Calculated properties

rev-vdW-DF2 run on bare Al(111) substrate, ordered monolayer of the phosphonic acid C12H27O3P (R-PO(OH)2 → RPO3* + H2, R = dodecyl), 4.15 molecules per nm², 2 per cell (remark: this kind of calculation missed its lab check; such tilts were far too large) finished: average tilt of the tails away from the perpendicular to the surface = 43 deg
rev-vdW-DF2 run on bare Co(0001) substrate, ordered monolayer of the alkyne C20H38 (R-C≡CH → RCC* + ½ H2, R = octadecyl), 5.44 molecules per nm², 2 per cell (remark: this kind of calculation missed its lab check; such tilts were far too large) finished: average tilt of the tails away from the perpendicular to the surface = 17 deg